Computed values

Within r2SCAN+rVV10, the etch step PF3(g) → F (on 1 Ge) + PF2 (on 1 O) (PF3 breaking its P-F bond) on bare rutile GeO2(110) (1.07 nm² cell) (remark: sensitive to the slab's thickness) is found to have a scissile F–P bond length in the transition structure of 2.21 Å.